Simulation summary

RPBE//r2SCAN+rVV10 predicts that the reaction N-TiCl3* + H → N-TiCl2* + HCl (ligand's removal by a hydrogen atom; following N-H* + TiCl4 → N-TiCl3* + HCl; the grafted Ti is bonded to one N and two NH of the surface) on TiN(111) with a full monolayer of NH in the next-layer N positions (0.93 nm² cell) (remark: not checked against measurements) has an adsorption energy before reaction (negative if bound) of 0.09 eV, a reaction energy (from the separated reactants to the separated products) of -2.06 eV, a reaction energy (from the separated reactants to the adsorbed products, before desorption) of -2.17 eV and a desorption energy of the gaseous product of 0.11 eV.
r2SCAN with HSE06 band edges gives Si in an interstitial position (Siᵢ) in ordered Mg₀.₁₂₅Zn₀.₈₇₅Se in #216 (an ordered alloy) (remark: a lower state may be missing; the guest may have taken a host atom's site; an unsure finite-size correction; such peaks were too low in GaN) an emission peak if radiative (electron capture at charge +4) of 0.75 eV.
PBE0-D3(BJ)//ωB97X-D3(BJ) gives the gas-phase dissociative electron attachment e⁻ + VPhCl3 → VPhCl2 + Cl⁻ (remark: not checked against measurements) a thermochemical threshold energy at 0 K of -0.16 eV.
harmonic transition-state theory on RPBE//rev-vdW-DF2 predicts that SiH₂I₂* → SiH₂I* + I* over Si-terminated tetragonal MoSi₂(112) in the presence of 9.7 CO per nm² (1.24 nm² cell) (remark: the surface itself rearranges; the layer rearranges into a lower form than its reference; an adsorbed state may be short-lived; the layer has a lower arrangement that the search missed; the barrier may be too high, as the path starts above the reactants' lowest state; counts from the reactant's rearranged layer; the top may be too high, as its layer is in a higher form than the reactant's; may include a further rebuilding of the surface; the reactant is unbound in this method, so this means little) has a log10 of the forward rate constant in s⁻¹ (200 °C) of -14.5, a log10 of the forward rate constant in s⁻¹ (300 °C) of -9.9 and a log10 of the forward rate constant in s⁻¹ (400 °C) of -6.6.
r2SCAN predicts that an O atom (bonded to 4 In; 3.06 Å from the defect) at an O vacancy holding one H (charge -1; as H on metal; the missing O was bonded to 4 In; nearest metals In at 1.9 Å, In at 2.0 Å, In at 2.3 Å, In at 2.9 Å and Zn at 3.7 Å) in amorphous In-Zn oxide (In:Zn = 5:1) (remark: not checked against measurements; a learned potential made the glass; it may ionize in a larger cell; metals trap two of the electrons, and in HSE06 such forms are almost never as stable as charge +1; without the cell's charged background, about 0.2 eV higher per unit of positive charge; with the core hole its sign may differ) has an initial-state O 1s binding-energy shift (relative to its element's mean in the defect-free film) of -0.50 eV and an initial-state O 1s binding-energy shift (relative to the same atom without the defect) of -0.37 eV.
ωB97M-V/C-PCM//B3LYP-D4 predicts that the aqueous cleavage of the Ge-Si bond of Ge(OH)3-SiH3 (a cluster model of SiGe) by HF2⁻ with NH4⁺ (3 further explicit waters, etchant at 1 mol/L, its parts already together, a second alternative to the lowest path found, associative path) (remark: this method missed its lab check; a structure keeps a stray imaginary mode; ωB97M-V's barriers for Ge and SiGe are far above those from measured etch rates) has a Gibbs energy barrier at 25 °C (largest rise from the reactants or any minimum reached first) of 170.4 kJ/mol.
r2SCAN-D4//ωB97X-D3(BJ) gives the gas-phase dissociation CrCp(NH2) → Cr(NH2) + Cp (remark: not checked against measurements) a bond dissociation energy at 0 K of 3.37 eV.
PBEsol ΔSCF on r2SCAN+rVV10 geometries predicts that an F atom (in C4F6; bonded to C; F-C 1.36 Å; one of 4 alike) of reacted hexafluorobutadiene (inserted into a surface Si-O bond) on dehydrated a-SiO₂ (strained, exposed Si sites, 1.4 free OH nm⁻²) (coverage 0.69 per nm²) (remark: not checked against measurements; one small patch, and a learned potential made the glass; the surface is metastable, as it has a lower form; other products may be lower) has a core-level F 1s binding-energy shift (relative to F bonded to C in gaseous C4F6, a weighted mean over 6 such atoms) of -1.13 eV.